Computed values

When an indium–oxygen divacancy (VIn–VO) in GaInO4Zn in P2/m (ordered cation sublattice, most stable configuration taken separately for each charge state) is calculated with DFT-HSE06 (remark: the supercell may bias an open shell's anisotropy; not checked against measurements), the minimum principal component of the elastic dipole tensor for q = 0 (positive = expansive) is -1.8 eV, the second-largest principal component of the elastic dipole tensor for charge state 0 (positive if the defect expands the lattice) is 4.3 eV and the largest principal value of the elastic dipole tensor in charge state 0 (positive for lattice expansion) is 8.9 eV.

When P on Al's site in wurtzite AlN in P63mc (in its lowest form at each charge) is calculated with DD-r2SCAN (remark: not checked against measurements), the minimum principal component of the elastic dipole tensor for q = 0 (positive = expansive) is -0.9 eV, the second-largest principal component of the elastic dipole tensor for charge state 0 (positive if the defect expands the lattice) is -0.9 eV and the largest principal value of the elastic dipole tensor in charge state 0 (positive for lattice expansion) is 14.7 eV.

When interstitial Ca in α-quartz SiO2 in P3221 (in the lowest form on its migration path) is calculated with DFT-HSE06 (remark: not checked against measurements), the P_min (q = +2, E_F at VBM), lowest principal value of the elastic dipole tensor P_ij (P > 0 for expansion) is -0.6 eV, the intermediate principal double-force moment of the defect (elastic dipole, positive = expansive), charge +2, Fermi level at the top of the valence band is 0.6 eV and the largest elastic dipole eigenvalue at charge +2, Fermi energy at the valence-band maximum (positive if the lattice expands) is 6.9 eV.

We ran DD-r2SCAN on a B-on-Si substitution complexed with the H interstitial (B_Si–H_i) in sinoite (N2OSi2) (most stable geometry for each charge state) (remark: not checked against measurements) and found that its minimum principal component of the elastic dipole tensor for q = 0 (positive = expansive) is -7.6 eV, its second-largest principal component of the elastic dipole tensor for charge state 0 (positive if the defect expands the lattice) is -4.2 eV and its largest principal value of the elastic dipole tensor in charge state 0 (positive for lattice expansion) is 6.0 eV.

When an oxygen divacancy (VO–VO) in monoclinic HfO2 (most stable geometry for each charge state) is calculated with DFT-HSE06 (remark: the pair may not be bound; not checked against measurements), the P_min (q = +4, E_F at VBM), lowest principal value of the elastic dipole tensor P_ij (P > 0 for expansion) is -0.1 eV, the intermediate principal double-force moment of the defect (elastic dipole, positive = expansive), charge +4, Fermi level at the top of the valence band is 4.4 eV and the largest elastic dipole eigenvalue at charge +4, Fermi energy at the valence-band maximum (positive if the lattice expands) is 24.1 eV.

When Fe on Zr's site in monoclinic ZrO2 in P21/c (in its lowest form at each charge) is calculated with DFT-r2SCAN (remark: the spin is unsure; the supercell may bias an open shell's anisotropy; not checked against measurements), the minimum principal component of the elastic dipole tensor for q = 0 (positive = expansive) is -10.9 eV, the second-largest principal component of the elastic dipole tensor for charge state 0 (positive if the defect expands the lattice) is -3.8 eV and the largest principal value of the elastic dipole tensor in charge state 0 (positive for lattice expansion) is 0.4 eV.

When an Al-on-Ge substitution (AlGe) in tetragonal GeO2 (most stable geometry for each charge state) is calculated with DFT-HSE06 (remark: not checked against measurements), the P_min (q = -1, E_F at VBM), lowest principal value of the elastic dipole tensor P_ij (P > 0 for expansion) is -2.1 eV, the intermediate principal double-force moment of the defect (elastic dipole, positive = expansive), charge -1, Fermi level at the top of the valence band is -0.7 eV and the largest elastic dipole eigenvalue at charge -1, Fermi energy at the valence-band maximum (positive if the lattice expands) is 2.1 eV.

We ran DFT-r2SCAN on the vacancy complexed with the O interstitial (V_Si–O_i) in diamond cubic Si in Fd-3m (most stable geometry for each charge state) and found that its minimum principal component of the elastic dipole tensor for q = 0 (positive = expansive) is -14.2 eV, its second-largest principal component of the elastic dipole tensor for charge state 0 (positive if the defect expands the lattice) is -13.4 eV and its largest principal value of the elastic dipole tensor in charge state 0 (positive for lattice expansion) is 3.6 eV.